We ran HSE06 on a nearest-neighbor Zn_Ga–Zn_Ga pair in GaN (gallium nitride) (charge -1, spin 1/2, about Cs symmetry, nucleus: N with 3 Ga at 1.92 to 1.93 Å and 1 Zn at 2.02 Å, 3.21 Å from the atom with the most spin, mean of 2 alike) and found that its ¹⁴N principal hyperfine coupling constant (smallest in magnitude) is 3.72 MHz, its nitrogen-14 hyperfine interaction tensor eigenvalue with the middle absolute value is 3.74 MHz, its largest-magnitude principal value of the ¹⁴N hyperfine tensor is 19.5 MHz and its core-polarization contribution to the ¹⁴N isotropic hyperfine coupling constant is -5.29 MHz.
When Ga on Al's site next to Li on Al's site in wurtzite AlN [P63mc] (charge -1, spin 1/2, about Cs symmetry, nucleus: N with 4 Al at 1.89 to 1.91 Å, 2.88 Å from the atom with the most spin, mean of 2 alike) is calculated with HSE06, the ¹⁴N principal hyperfine coupling constant (smallest in magnitude) is 1.42 MHz, the nitrogen-14 hyperfine interaction tensor eigenvalue with the middle absolute value is 1.46 MHz, the largest-magnitude principal value of the ¹⁴N hyperfine tensor is 8.76 MHz and the core-polarization contribution to the ¹⁴N isotropic hyperfine coupling constant is -2.26 MHz.